Calculated properties

crystal & symmetry & case & theory & remark & result \\
\hline
tetragonal ordered RbCaAs0.5Sb0.5 & P4mm & neutral As-on-Sb antisite defect, +1.5% biaxial (001) strain, 24-atom supercell, elemental reference states & SevenNet-0 (machine-learned potential) & - & formation energy -0.09 eV \\
CrMnTe2 & P-3m1 & (11-20) surface, 8.4 Å film & DFT (LDA) & doubtful: it includes the strain energy of another functional's geometry & surface energy 0.75 J/m² \\
hexagonal Na2Pt & P63/mmc & (10-10) surface, d_slab = 12.7 Å & DFT (PBE) & doubtful: it includes the strain energy of another functional's geometry & surface energy 0.29 J/m² \\
trigonal ordered CdS0.5Se0.5 & P3m1 & - & vdW-DF-cx & - & volume 27.2 Å³ per atom \\
Ta2MoO8 & - & nanosheet & DFT (PBE) & doubtful & electron affinity 6.96 eV \\
RuCoSi & P-62m & Ni substituting for Ru, 16.7% Ni & DFT (PBEsol) & doubtful & net spin moment of the cell 6.441 μB \\
triclinic BiSbSeTe2 & P1 & neutral Bi-on-Se antisite defect (3-fold site), 30-atom cell, chemical potentials of the pure elements & DFT (r2SCAN) & doubtful: it includes the strain energy of another functional's geometry & formation energy 1.13 eV \\
monoclinic ordered Mg0.25Zn0.375Cd0.375O & Pm & - & DFT (r2SCAN) & - & formation energy -1.76 eV per atom \\
trigonal ordered TiSnS3.5Se0.5 & P3m1 & neutral Ti vacancy defect (next to 6 S), calculated in a cell of 36 atoms & PBE+D3(BJ) & - & net spin moment of the cell 0.005 μB; largest spin moment on one atom 0.001 μB \\
monoclinic LuYO3 & C2/m & - & DFT (PBEsol) & - & volume 12.9 Å³ per atom \\
ScInAl2N4 & P3m1 & neutral Sc vacancy, 32-atom cell, from the pure elements & MACE-MPA-0 (machine-learned potential) & - & formation energy 8.53 eV \\
monoclinic YSc4AlInN7 & Cm & - & mBJ & - & calculated band gap 1.63 eV \\